We ran HSE06 on BiSbTe₃ (0001) (space group R3m) (outermost layer Te, subsurface Bi, from the bulk band edges) and found that its conduction band minimum below the vacuum level is 4.48 eV.

We ran HSE06 on the (001) surface of Ca2CrHfO6 (space group P21/c) (ending in 2 O over CrHf, from the bulk band edges) and found that its conduction band minimum below the vacuum level is 4.55 eV.

We ran HSE06 on Ba₄ZrO₆ (101̄1) (space group R3̄c) (outermost layer O, subsurface Zr, from the bulk band edges) and found that its conduction band minimum below the vacuum level is 1.20 eV.

When NaTb(SO₄)₂·H₂O (101̄0) (space group P3₁21) (outermost layer O, subsurface O and O, from the bulk band edges) is calculated with HSE06 (remark: 4f levels left out), the conduction band minimum below the vacuum level is 1.18 eV.

We ran r²SCAN on the (0001) surface of Pb2O3 (space group R-3) (ending in Pb over 3 O, from the bulk band edges) and found that its conduction band minimum below the vacuum level is 3.07 eV.

We ran HSE06 on the (102) surface of MgAl2SiN4 (space group I-42m) (ending in 2 N over MgAl2Si, from the bulk band edges) and found that its conduction band minimum below the vacuum level is 2.15 eV.

We ran r²SCAN on KNaGeO₃ (1 1 0) (space group Pna2₁) (outermost layer Na, subsurface KO, from the bulk band edges) and found that its conduction band minimum below the vacuum level is 0.50 eV.

We ran r²SCAN+U on ScCrF₆ (1 0 0) (space group Fm3̄m) (outermost layer F, subsurface ScCrF₄, from the bulk band edges) and found that its conduction band minimum below the vacuum level is 5.20 eV.

In experiments on ZnS (cubic, F-43m), the electron affinity is 3.9 eV (298 K). When 15R-ZnS (112̄0) (outermost layer ZnS, subsurface ZnS, from the bulk band edges) is calculated with r²SCAN, the conduction band minimum below the vacuum level is 3.54 eV.

When the (110) surface of GeVO4 (space group Cmmm) (ending in O over Ge, from the bulk band edges) is calculated with HSE06, the conduction band minimum below the vacuum level is 5.93 eV.

We ran r²SCAN on Zn₃Mn₃O₈ (0 0 1) (space group C2/m) (outermost layer Zn, subsurface O, from the bulk band edges) and found that its conduction band minimum below the vacuum level is 5.16 eV.

We ran HSE06 on the (001) surface of Cu2HgSiTe2Se2 (space group C2) (ending in half a plane of Hg over Te, from the bulk band edges) and found that its conduction band minimum below the vacuum level is 4.22 eV.

Measurements on Sn2S3 (Pnma) find an electron affinity of 3.56 eV (single crystal, 300 K, XPS and IPES). We ran HSE06 on Sn₂S₃ (0 0 1) (space group P2₁/m) (outermost layer S, subsurface Sn, from the bulk band edges) and found that its conduction band minimum below the vacuum level is 4.89 eV.

When Ca₆ZrSe₈ (1 0 0) (space group Fm3̄m) (outermost layer Se, subsurface Ca₄Se₂, from the bulk band edges) is calculated with r²SCAN+rVV10, the conduction band minimum below the vacuum level is 3.13 eV.

When Rb₂HfF₆ (011̄1) (space group P3̄m1) (outermost layer 2 F, subsurface F, from the bulk band edges) is calculated with HSE06, the conduction band minimum below the vacuum level is 0.93 eV.

When Sc₂ZrMoO₈ (1 1 2) (space group Cmmm) (outermost layer O, subsurface 3 O, from the bulk band edges) is calculated with r²SCAN, the conduction band minimum below the vacuum level is 5.29 eV.

We ran r²SCAN on BaCaCoN₂ (1 0 0) (space group C2/m) (outermost layer N, subsurface Ba, from the bulk band edges) (remark: The ionisation energy lies outside the usual range, so it may be wrong) and found that its conduction band minimum below the vacuum level is 1.25 eV.

When BaSrCa₂Te₄ (3 1 1̄) (space group P2/m) (outermost layer SrCaTe₂ (out of BaSrCa₂Te₄), subsurface BaSrCa₂Te₄, from the bulk band edges) is calculated with r²SCAN+rVV10, the conduction band minimum below the vacuum level is 2.87 eV.

When the (001) surface of Ba2Mn2OSe2F2 (space group I4/mmm) (ending in half a plane of Se over Ba, from the bulk band edges) is calculated with HSE06, the conduction band minimum below the vacuum level is 3.19 eV.

We ran HSE06 on LaTa₃O₉ (0 0 1) (space group C2/m) (outermost layer 6 O, subsurface 3 Ta, from the bulk band edges) and found that its conduction band minimum below the vacuum level is 4.38 eV.

When chalcopyrite CuGaS₂ (1 0 2) (outermost layer CuGaS₂, subsurface CuGaS₂, from the bulk band edges) is calculated with r²SCAN, the conduction band minimum below the vacuum level is 4.06 eV.

We ran r²SCAN on BaC₂O₄ (0 1 2) (space group P1̄) (outermost layer 2 O, subsurface O, from the bulk band edges) and found that its conduction band minimum below the vacuum level is 2.96 eV.

We ran r²SCAN on Mg(NO₃)₂ (1 0 0) (space group Pa3̄) (outermost layer O, subsurface NO, from the bulk band edges) and found that its conduction band minimum below the vacuum level is 4.81 eV.

When double perovskite NaPr₂IrO₆ (0 1 0) (outermost layer O, subsurface O and Pr, from the bulk band edges) is calculated with r²SCAN (remark: 4f levels left out), the conduction band minimum below the vacuum level is 4.08 eV.

We ran r²SCAN+U on the (10-1) surface of CaNiH3BP2O10 (space group C2/c) (ending in O (out of 3 O) over PO, H, 2 O (out of 3 O) and O, from the bulk band edges) and found that its conduction band minimum below the vacuum level is 4.57 eV.

When the (001) surface of Rb4Zr6CCl18 (space group C2/m) (ending in Rb2Cl6 over 3 Zr, from the bulk band edges) is calculated with HSE06, the conduction band minimum below the vacuum level is 3.32 eV.

We ran HSE06 on the (010) surface of MgMn2Se3 (space group Immm) (ending in MgMn2Se3 over MgMn2Se3, from the bulk band edges) and found that its conduction band minimum below the vacuum level is 2.81 eV.

We ran r²SCAN+rVV10 on BaSrSeS (101̄1) (space group R3m) (outermost layer half a plane of Ba, subsurface Se, from the bulk band edges) and found that its conduction band minimum below the vacuum level is 1.65 eV.

When ordered Hg₀.₂₅Cd₀.₇₅Te (2 1 0) (space group P4̄3m) (outermost layer Hg (out of HgCd), subsurface half a plane of Te, half a plane of Cd and 2 Te, from the bulk band edges) is calculated with HSE06, the conduction band minimum below the vacuum level is 4.25 eV.

When Ba₂IrO₅ (1 0 1) (space group Pnma) (outermost layer 2 O, subsurface Ba, from the bulk band edges) is calculated with HSE06, the conduction band minimum below the vacuum level is 3.37 eV.

We ran HSE06 on the (001) surface of CsCu5Se3 (space group Pmma) (ending in Cs over 2 Se, from the bulk band edges) (remark: The ionisation energy lies outside the usual range, so it may be wrong) and found that its conduction band minimum below the vacuum level is 0.93 eV.

When orthorhombic ZnSiN₂ (0 1 0) (outermost layer N, subsurface ZnSi, from the bulk band edges) is calculated with r²SCAN, the conduction band minimum below the vacuum level is 2.67 eV.